Calculations on an O vacancy near the interface of SiO<sub>2</sub> on both polar faces of 4H-SiC (0.9 Å into the amorphous SiO2 from interface 1, the Si face, (0001), of 4H-SiC against SiO2, total charge +1, reaction: Si-H-Si → Si-Si + H on a nearby anion) with HISS (remark: one path at one site in one model; the products have a lower arrangement; not checked against measurements) yield a reverse activation energy of 1.63 eV and a reaction energy, ΔE of 1.00 eV.
With r2SCAN+rVV10, we obtain for the etch step (*Si)SiBr3 → *SiBr + SiBr2(g) (SiBr2 leaving; once the site has reacted with 2 HBr) on Si(100)-(2×1), with one H on each dimer atom (1.18 nm² cell) (remark: this method missed its lab check on barriers; may include the relief of strain in an etched pit; the saddle may be that of another motion) a ΔE‡_rev (adsorbed products → TS) of 0.17 eV.
With RPBE//r2SCAN+rVV10, we obtain for the etch step *Hf + *OH + HCl(g) + H2O(g) → *Hf-Cl + H2O(g) + H2O(g) (HCl turning OH into H2O, with H2O as the proton's relay) on aminated m-HfO<sub>2</sub>(001) (3.8 bridging NH<sub>2</sub>/nm², 3.8 bridging OH/nm²) (1.06 nm² surface cell) (remark: not checked against measurements; a barrierless path may exist; other bonds change too; the surface is metastable, as it has a lower form) a barrier for the reverse step, starting from the adsorbed products of 0.96 eV and an overall activation energy with desorption included, taken as the largest climb from any state to a later one of 1.18 eV.
Calculations on the etch step *TiCl2 + HCl(g) → *TiCl2-Cl + H (on 1 O) (HCl splitting its H-Cl bond) on chlorine-covered rutile TiO<sub>2</sub>(110) with 2.6 on-top and 2.6 bridge-site Cl atoms per nm² (Ti–O = 1.83/1.84/1.96/2.01 Å and Ti–Cl = 2.47/2.50 Å for one Ti of the site before the step, 1.15 nm² supercell) with r2SCAN+rVV10 (remark: not checked against measurements; a higher saddle may lie on the way; includes the strain of a crowded layer; other bonds change too; sensitive to the slab's thickness; the product isn't quite the equation's; the saddle covers only a later part of the step; the saddle covers only part of the step) yield a reverse activation energy of 0.89 eV.
With rev-vdW-DF2//r2SCAN+rVV10, we obtain for the etch step *Zn + *OH + HF(g) → *Zn-F + H2O(g) (HF turning OH into H2O, with its F going to Zn; once the site has reacted with 1 HF) on clean surface of amorphous InGaZnO<sub>4</sub> (1.16 nm² surface cell) (remark: not checked against measurements; a barrierless path may exist; one patch of a glass that a learned potential made; other bonds change too; the saddle may be that of another motion) a barrier for the reverse step, starting from the adsorbed products of 1.07 eV and an overall activation energy with desorption included, taken as the largest climb from any state to a later one of 1.45 eV.
With r2SCAN+rVV10, we obtain for the etch step (*O)3Zr(OH) + HF(g) → (*O)3ZrF + H2O(g) (HF replacing OH; Zr in place of the reacting Si atom) on α-cristobalite SiO2(101) with 4.9 single silanols per nm² (1.63 nm² cell) (remark: this method missed its lab check on barriers; a barrierless path may exist; a higher saddle may lie on the way; the saddle covers only a later part of the step; the saddle covers only part of the step) a ΔE‡_rev (adsorbed products → TS) of 0.04 eV.
Calculations on an O3≡Si• dangling bond near the SiO<sub>2</sub>/Si(001) interface (3.1 Å into the amorphous SiO2 from interface 1, total charge 0, reaction: Si• + H2 → Si-H + H) with LC-ωPBE (remark: one path at one site in one model; the products have a lower arrangement; the same calculation in HSE06 missed its lab check) yield a reverse activation energy of 0.31 eV and a reaction energy, ΔE of 0.22 eV.
With HSE06-D3(BJ)//r2SCAN+rVV10, we obtain for the etch step (*N)2(*NH)SiCl + H2O(g) → (*N)2SiCl(OH)···*NH2 (H2O adding across the Si-N back bond (to *NH)) on NH<sub>2</sub>/NH-terminated β-Si<sub>3</sub>N<sub>4</sub>(0001) (6.0 NH<sub>2</sub>/nm², 6.0 NH/nm²) (1.50 nm² surface cell) (remark: r2SCAN+rVV10 missed its lab check on barriers; other bonds change too; the product isn't quite the equation's) a reverse activation energy of 2.50 eV.